- Cs2NaLi3F6 (space group C2): r2SCAN meta-GGA (remark: doubtful: the cell and its end members may not have kept one structure) ΔE_mix vs. Immm CsNa2F3 and Immm CsLi2F3 3.365 meV per atom